Computed values

YSc<sub>2</sub>InN<sub>4</sub> (I-4m2, No. 119) by r2SCAN+D3(BJ) → min. optical phonon freq. at Γ (imag. as negative) 148.2 cm-1
β-gallium(II) sulfide (P6<sub>3</sub>/mmc, No. 194), under uniaxial strain of -0.75% in the [1-100] direction by PBE+D3(BJ) → min. optical phonon freq. at Γ (imag. as negative) 20.63 cm-1, average ε<sub>∞</sub> 6.502, zero-frequency electronic refractive index (directional average) 2.550; vs experiment: unstrained GaS (P63/mmc): refractive index = 2.715 (at 633 nm); unstrained GaS (hexagonal, P63/mmc): electronic permittivity = 5.3 (along c)
InAuS<sub>3</sub> (C2/c, No. 15) by PBE → min. optical phonon freq. at Γ (imag. as negative) 35.90 cm-1
aluminum nitride (AlN) (Fm-3m, No. 225), (110) in-plane biaxial strain of -4.5%, no out-of-plane cell relaxation by PBE → min. optical phonon freq. at Γ (imag. as negative) 513.6 cm-1
LiPtCd2 (Fm-3m) by PET-OMAD-S (machine-learned potential) → min. optical phonon freq. at Γ (imag. as negative) 124.2 cm-1
GaAl<sub>2</sub>Sb<sub>2</sub>As (Imm2, No. 44) by PBE → min. optical phonon freq. at Γ (imag. as negative) 64.55 cm-1
B2 TaMo, +1.8% shear, axes [001] and [110] by PBE → min. optical phonon freq. at Γ (imag. as negative) 218.2 cm-1
lanthanum diiodide (LaI<sub>2</sub>) (I4/mmm, No. 139) by PBE+D3(BJ) → min. optical phonon freq. at Γ (imag. as negative) 74.46 cm-1
RbMg<sub>2</sub>AsS (I-4m2, No. 119), keeping the RbCd<sub>2</sub>AsS lattice by PBE+D3(BJ)+U → min. optical phonon freq. at Γ (imag. as negative) 40.69 cm-1
Al<sub>2</sub>AsSb (R3m, No. 160) by PET-OMAD-S (machine-learned potential) → min. optical phonon freq. at Γ (imag. as negative) 58.94 cm-1
AlB<sub>5</sub>N<sub>4</sub>P<sub>2</sub> (Amm2, No. 38) by GFN1-xTB (tight binding) → min. optical phonon freq. at Γ (imag. as negative) -249.1 cm-1
AuZn3 (Pm-3m) by PW91 → min. optical phonon freq. at Γ (imag. as negative) 114.1 cm-1